## h-BN (P63/mmc), Al on B's site next to Be on B's site, at the measured lattice, charge 0, spin 1/2, about C1 symmetry, nucleus: N with 3 B at 1.43 to 1.47 Å, 2.4 Å from the atom with the most spin
PBEsol on HSE06 geometries results
isotropic ¹⁴N hyperfine coupling a: 3.46 MHz
axial ¹⁴N hyperfine coupling b (A∥ = a + 2b): 2.56 MHz
quadrupole coupling eQVzz/h of ¹⁴N: 0.61 MHz
net spin on the atom (in its Voronoi cell): 0.045 electrons

## α-cristobalite SiO2(101) with 4.9 single silanols per nm², band of the Mo-O stretch of O bonded to Mo (one mode per cell) at the reacting site after the step O-MoOCl3* + H2O → O-MoOCl2(OH)* + HCl (earlier: MoOCl4 binds at O-H and loses Cl as HCl), 1.6 nm² cell
r2SCAN+rVV10 results
remark: such values missed their lab check in r2SCAN+rVV10; the product may have lower forms
harmonic wavenumber: 1059 cm-1
harmonic wavenumber with D in place of H: 1056 cm-1